Computed values

When Ta3Rh4Pd (Pmma) is calculated with r²SCAN, the worst-axis ρ0λ is 23.4 ×10⁻¹⁶ Ω m².

We ran r²SCAN on Mn2FeRh3 (P4/mmm) and found that its worst-axis ρ0λ is 14.7 ×10⁻¹⁶ Ω m² and its transport spin polarisation is 48 %.

When monoclinic Mg8RhCu2 intermetallic (C2/m) is calculated with r²SCAN, the worst-axis ρ0λ is 16.9 ×10⁻¹⁶ Ω m².

We ran r²SCAN on monoclinic Fe6RhIr3 intermetallic (P21/m) and found that its worst-axis ρ0λ is 17.6 ×10⁻¹⁶ Ω m² and its transport spin polarisation is 61 %.

When monoclinic yttrium tantalum aluminum nitride Y2Ta4Al3N3 (C2/c) is calculated with r²SCAN, the worst-axis ρ0λ is 28.3 ×10⁻¹⁶ Ω m².

We ran r²SCAN on rhombohedral platinum indium boride Pt3InB (R-3m) and found that its worst-axis ρ0λ is 23.2 ×10⁻¹⁶ Ω m².

We ran r²SCAN on Ni2SiP (Pmmn) and found that its worst-axis ρ0λ is 11.1 ×10⁻¹⁶ Ω m².

When orthorhombic RhPd2 intermetallic (Immm) is calculated with r²SCAN, the worst-axis ρ0λ is 10.1 ×10⁻¹⁶ Ω m² and the transport spin polarisation is 21 %.